Al₄Ag₃ [R3, No. 146], neutral Al(Ag) defect, 28-atom cell by r2SCAN+SOC => D(E) averaged from about 0.4 eV below to about 0.4 eV above E_F 0.323 states/eV per atom
Zn4Al3 [P63/m], neutral Zn-on-Al antisite, 28-atom cell, Al-rich by PET-MAD-S 1.6 (machine-learned potential) => E_form -0.15 eV
Cu₇Ag₃ [Pmmm, No. 47], (110) surface, 8.1 Å film by HSE (remark: doubtful: the cells may differ in a second way, such as a distortion that only some of them made, so their differences needn't come from the stated change) => work function φ 4.45 eV
YSO [Cmce, No. 64], (110) surface, 7.7 Å film by HSE => E_surf 1.08 J/m²
InZnNO [Pca2₁, No. 29] by GGA-PBEsol => volume 13.7 Å³ per atom
Zn₃Cd₃S₄Se₂ [P4̄m2, No. 115], neutral V(Zn) defect (next to 2 S and 2 Se), 24-atom cell, from the pure elements by LDA (remark: doubtful: it includes the strain energy of another functional's geometry) => E_form 3.68 eV
HfTe3 [P21/m] by r2SCAN+D3(BJ) => D(E) averaged from about 0.4 eV below to about 0.4 eV above E_F 0.295 states/eV per atom, isotropic shear modulus μ (Hill approximation) 20.05 GPa, E_VRH 50.97 GPa, polycrystalline Poisson's ratio ν (Hill average) 0.271
Ir₂FeMg [P4/mmm, No. 123], neutral Fe(Ir) defect, 32-atom cell by AM05 => D(E) averaged from about 0.4 eV below to about 0.4 eV above E_F 0.927 states/eV per atom, spin polarization near the Fermi level -1.01 %, M_tot per cell 2.074 μB, max. atomic spin moment m_s 2.274 μB
PdPt₂Ni₂Ru [I4̄m2, No. 119] by r²SCAN (remark: doubtful) => bulk modulus B 230 GPa
GaPTe2Se2 [P1] by MACE-MPA-0 (machine-learned potential) => bulk modulus B 18 GPa
vysotskite (PdS) [P42/m], Mo substituting for Pd (site 3 of 3), 1 in 16 by r²SCAN => cell parameter a 6.482 Å, cell length c 6.694 Å, average nearest-neighbor distance at the 4-coordinate dopant site 2.458 Å, volumetric strain based on volume per atom 1.128 %
YLaSiO₅ [Pc, No. 7] by HSE => calculated largest spacing between adjacent energy levels near the Fermi level 6.421 eV, calculated energy of the lowest unoccupied state relative to the highest occupied state 6.421 eV
PdRb₂O₂ [Immm, No. 71], (010) surface, 12.3 Å film by r²SCAN => ionization potential 2.43 eV
Sc2Se2Te [Immm], (100) surface, 7.8 Å film by HSE => mean nearest-neighbour distance 2.609 Å, slab thickness between the outermost nuclei 6.223 Å, min. internuclear distance 2.480 Å
Tl₃Cs₂Cl₅ [C2/m, No. 12], (100) surface, 13.3 Å film by GGA-PBEsol => E_surf 0.21 J/m²
AlInMgSe₄ [I4̄, No. 82], Ge(Al) defect, 1 in 8 by LDA (remark: doubtful: the moment doesn't fit the electron count, so bands are partly filled on this k-mesh) => M_tot per cell 0.674 μB, max. atomic spin moment m_s 0.112 μB